I_Se in 1T-VSe2 (1 out of 18) was studied in HSE06+D3(BJ) (remark: doubtful), where its cell spin magnetic moment equals 4.189 μB and its largest single-site spin moment (m_max) equals 1.635 μB.

Within r²SCAN+rVV10, In_Ca (site 2 of 3) in SrCa3Hf4O12 (Pm, No. 6) (1 out of 6) is found to have a cell spin magnetic moment of 1 μB and a largest single-site spin moment (m_max) of 0.229 μB.

Sn substituting for Sb in Sr3BSbO3 (P63/mmc) (1 in 6) was studied in WC, where its cell spin magnetic moment equals 1 μB and its largest single-site spin moment (m_max) equals 0.540 μB.

Ta substituting for Mo (site 3 of 3) in WMo3Se4Te4 (Pmm2) (1 in 6) was studied in r2SCAN, where its cell spin magnetic moment equals 0.908 μB and its largest single-site spin moment (m_max) equals 0.282 μB.

Within WC, Bi_Pt in a sheet of HfSnPtS6 (1 out of 4) (remark: doubtful) is found to have a cell spin magnetic moment of 0.500 μB and a largest single-site spin moment (m_max) of 0.048 μB.

Re substituting for Ta in M-type GdTaO4 (C2/c) (1 in 4) was studied in PBEsol, where its cell spin magnetic moment equals 30 μB and its largest single-site spin moment (m_max) equals 6.892 μB.

Within HSE06, Ca_Na in NaLa2RuO6 (P21/c, No. 14) (1 out of 4) (remark: not the ground state) is found to have a cell spin magnetic moment of 11 μB and a largest single-site spin moment (m_max) of 1.851 μB.

Within vdW-DF2, neutral V_Zn (next to 3 S and 1 Te) in Cd4Zn4S5Te3 (P3m1, No. 156) (periodic cell with 48 atoms) (remark: doubtful: the moment doesn't fit the electron count, so bands are partly filled on this k-mesh) is found to have a cell spin magnetic moment of 1.109 μB and a largest single-site spin moment (m_max) of 0.125 μB.

Sb substituting for Se in Cd2SeTe (Pmc21) (1 in 8) was studied in LDA (remark: doubtful: the moment doesn't fit the electron count, so bands are partly filled on this k-mesh), where its cell spin magnetic moment equals 0.750 μB and its largest single-site spin moment (m_max) equals 0.336 μB.

Si_N (site 1 of 7) in Ga6AlN7 (R3m, No. 160) (x_Si = 4.76%) was studied in r2SCAN (remark: doubtful: the moment doesn't fit the electron count, so bands are partly filled on this k-mesh), where its cell spin magnetic moment equals 0.750 μB and its largest single-site spin moment (m_max) equals 0.168 μB.

Se_Cu in delafossite ScCuO2 (R-3m, No. 166) (1 out of 7) was studied in optB86b-vdW, where its cell spin magnetic moment equals 0.999 μB and its largest single-site spin moment (m_max) equals 0.251 μB.

Within PBEsol, Cu_Mg in CaMgS2O8 (P-3m1, No. 164) (1 out of 6) is found to have a cell spin magnetic moment of 1 μB and a largest single-site spin moment (m_max) of 0.670 μB.

Within PBEsol, Ni_Rh in Sr3InRhO6 (R-3c, No. 167) (1 out of 4) is found to have a cell spin magnetic moment of 1 μB and a largest single-site spin moment (m_max) of 0.758 μB.

Neutral V_Ba in Ba2Sr7 (P-31m, No. 162) (periodic cell with 27 atoms) was studied in rev-vdW-DF2 (remark: doubtful: the moment doesn't fit the electron count, so bands are partly filled on this k-mesh), where its cell spin magnetic moment equals 2.104 μB and its largest single-site spin moment (m_max) equals 0.015 μB.

Within LDA, N substituting for S (site 3 of 3) in TeS (P1) (1 in 12) (remark: doubtful) is found to have a cell spin magnetic moment of 0.183 μB and a largest single-site spin moment (m_max) of 0.043 μB.

Within r2SCAN, Pb_In in a sheet of InSbSe3 (x_Pb = 14.3%) is found to have a cell spin magnetic moment of 0.998 μB and a largest single-site spin moment (m_max) of 0.087 μB.

Nb substituting for Ru in Sr3CoRuO6 (R-3c) (1 in 4) was studied in vdW-DF-C09, where its cell spin magnetic moment equals 17 μB and its largest single-site spin moment (m_max) equals 2.531 μB.

Cl_S (next to 3 Cu and 1 Si) in Cu2SiS3 (Cm, No. 8) (1 out of 18) was studied in MS1, where its cell spin magnetic moment equals 0.999 μB and its largest single-site spin moment (m_max) equals 0.191 μB.

Se_O (3-fold site) in ZnMn2SnO6 (R3, No. 146) (1 out of 24) was studied in optB88-vdW+U, where its cell spin magnetic moment equals 32 μB and its largest single-site spin moment (m_max) equals 4.160 μB.

Pt_Ta in baddeleyite-type TaNO (1 out of 8) was studied in r²SCAN+rVV10, where its cell spin magnetic moment equals 1 μB and its largest single-site spin moment (m_max) equals 0.559 μB.

Co_Ru in RuGa2 (Fddd, No. 70) (1 out of 16) was studied in r²SCAN+rVV10, where its cell spin magnetic moment equals 1 μB and its largest single-site spin moment (m_max) equals 0.900 μB.

Within PBEsol, Pb_Al in HAlSO5 (C2/c, No. 15) (1 out of 4) is found to have a cell spin magnetic moment of 1 μB and a largest single-site spin moment (m_max) of 0.196 μB.

Within LDA, Cl_S in CsAu3S2 (P-3m1, No. 164) (1 out of 12) is found to have a cell spin magnetic moment of 0.987 μB and a largest single-site spin moment (m_max) of 0.207 μB.

Within TASK, Pu_U in K4BaU3O12 (Im-3m, No. 229) (1 out of 6) is found to have a cell spin magnetic moment of 2 μB and a largest single-site spin moment (m_max) of 2.703 μB.

Within HSE06, Cl_O in zinc blende BeO (1 out of 27) (remark: doubtful) is found to have a cell spin magnetic moment of 0.000 μB and a largest single-site spin moment (m_max) of 0.000 μB.

Neutral He_i in K2FeO6I (Fm-3m, No. 225) (periodic cell with 40 atoms) was studied in PBEsol+SOC (remark: not the ground state), where its cell spin magnetic moment equals 19.98 μB, its largest single-site spin moment (m_max) equals 3.890 μB and its maximum on-site orbital magnetic moment (absolute value) equals 0.024 μB.

Ti_Bi (7-fold site) in Bi2OSF2 (Pmc21, No. 26) (1 out of 8) was studied in r2SCAN, where its cell spin magnetic moment equals 1 μB and its largest single-site spin moment (m_max) equals 0.224 μB.

Within LDA, Cl_As in chalcopyrite ZnGeAs2 (1 out of 16) is found to have a cell spin magnetic moment of 0.006 μB and a largest single-site spin moment (m_max) of 0.001 μB.

Within AM05, a neutral As vacancy (site 4 of 5) in In5GaNAs5 (P1) (24-atom cell) (remark: doubtful) is found to have a cell spin magnetic moment of 0.074 μB and a largest single-site spin moment (m_max) of 0.012 μB.

Au substituting for Si (site 1 of 3) in orthorhombic BaSi2 (Pnma) (1 in 32) was studied in PBEsol (remark: doubtful), where its cell spin magnetic moment equals 0.496 μB and its largest single-site spin moment (m_max) equals 0.040 μB.

Within LDA, Ga_Si (next to 6 Ca and 3 Sr) in SrCaSi (P31m, No. 157) (1 out of 9) (remark: doubtful) is found to have a cell spin magnetic moment of 0.001 μB and a largest single-site spin moment (m_max) of 0.000 μB.

Within PBEsol, Cd_Gd (site 2 of 2) in cubic Gd2O3 (1 out of 16) is found to have a cell spin magnetic moment of 104 μB and a largest single-site spin moment (m_max) of 6.835 μB.